Calculated properties

We ran PBEsol on a coherent rutile TiO2/SiO2 multilayer with periodic (001) stacking (period of 5 + 1 cation planes, zero-stress cell, C2/m symmetry, axes of the ideal rutile cell with a ≤ b, single domain, constant strain, T = 0 K) (remark: the same calculation in r2SCAN+rVV10 missed its lab check; undoped rutile TiO2 comes out much too soft) and found that its mean static relative permittivity is 103, its static k value (out of plane) is 144, its static dielectric constant along a is 82.1, its static relative permittivity along the b axis is 82.1 and its static relative permittivity along the c axis is 144.
When a slab model of the monoclinic HfO2 (-101) surface (P21/c, free-standing, 8 cation layers) (after adsorption of 1 HF per 35 Å² on each of the two surfaces) is calculated with one-shot HSE06 on r2SCAN+rVV10 orbitals and geometries (remark: not checked against measurements), the γ_surf (mean of both faces, relative to the crystal and free HF at 0 K) is 0.32 J m-2, the energy with respect to the bulk monoclinic (P21/c) phase and isolated HF at 0 K is 85.7 meV per cation and the mean HF uptake energy per molecule, relative to the adsorbate-free film (negative if downhill) is -2.503 eV.